At the LAK on r2SCAN geometries level, an O atom (bonded to 1 In, 1 Ga and 2 Zn; 3.20 Å from the defect) at interstitial H (charge +1; as a hydroxyl; nearest metals Ga at 2.2 Å, Zn at 2.3 Å, Zn at 2.4 Å, In at 3.1 Å and Ga at 3.1 Å) in amorphous InGaZnO4 of low density (4.75 g/cm³) (remark: such values missed their lab check; a learned potential made the glass; includes a lasting rearrangement of the glass) shows an oxygen-17 quadrupolar coupling C_Q of -2.65 MHz.